Calculations on CuSb2Sc6 in P-62m, hexagonal with r2SCAN meta-GGA yield a bulk modulus of 75 GPa.